(01-15)-oriented rhombohedral Al2Ti3 surface (space group R-3m) | r2SCAN | surface energy per unit area 1.9 J/m2
(10-1)-oriented monoclinic C3Ta2V surface (space group C2/m) | r2SCAN | E_vac − EF 3.8 eV
NdBiO2Cl2 (space group P4mm) | HSE06 | mean atomic volume 19 Å3/atom
tetragonal As3In4Te (space group I-42m) | r2SCAN | mean atomic volume 32 Å3/atom
Nb3Te4S2 (space group C2/m) | r2SCAN | mean atomic volume 26 Å3/atom
inverse perovskite potassium auride oxide | r2SCAN | D_calc 3.85 g cm⁻³ | energy relative to competing phases 12 meV atom⁻¹ | E_coh 2.59 eV/atom
orthorhombic As5O14Sc (space group Pnma) | r2SCAN | calculated energy gap 3.4 eV
(10-10)-oriented hexagonal Co2Ga3Th surface (space group P6/mmm) | r2SCAN | surface energy per unit area 1.2 J/m2